Computed values

formula, functional, result
Pd(100)/NiO/NiO/NiO heterostructure at +2% strain, our DFT code (r²SCAN), work function 3.81 eV; ordering energy 125 meV; film's stress -7.41 N/m; work of separation 1.44 J/m²
Ag(100)|MnO|NiO|NiO at +0.7% strain, VASP (PBE+U), work function 4.12 eV; ordering energy 46.5 meV; work of separation 0.467 J/m²
Pd(100)|NiO|MgO at +2% strain, our DFT code (r²SCAN), work function 2.98 eV; ordering energy 49.0 meV; work of separation 1.33 J/m²
Mo(100)|MgO|MnO|MgO at −0.3% strain, our DFT code (r²SCAN), work function 2.09 eV; ordering energy 63.9 meV; film's stress 6.54 N/m; work of separation 2.53 J/m²
Au(100)/NiO/NiO stack strained by −2%, VASP (PBE+U), work function 4.04 eV; ordering energy 51.0 meV; work of separation 0.306 J/m²
Mo(100)|ZnO|MnO|MnO, VASP (PBE+U), work function 3.03 eV; ordering energy 44.9 meV; film's stress -0.503 N/m; work of separation 3.11 J/m²
NiO/MgO/MgO/Au(100) slab compressively strained by 0.5%, PBE+U, work function 4.20 eV; ordering energy 64.1 meV; film's stress -2.01 N/m; work of separation 0.393 J/m²
Mo(100)|CaO|MnO|CaO at +1.5% strain, our DFT code (PBE), work function 1.46 eV; ordering energy 80.0 meV; film's stress -9.73 N/m; work of separation 1.72 J/m²
Rh₃-capped Co₂ on Pt, spin-polarised PBEsol, work function 5.19 eV
Ag(100)|MgO|NiO|ZnO at −0.3% strain, our DFT code (PBE), work function 3.54 eV; ordering energy 208 meV; work of separation 0.403 J/m²
Ru₂-capped Co₃ on Cu, spin-polarised PBEsol, work function 5.26 eV
Mo(100)|MgO|CaO|MnO at −2% strain, our DFT code (r²SCAN), work function 2.69 eV; ordering energy 15.2 meV; film's stress -3.56 N/m; work of separation 2.84 J/m²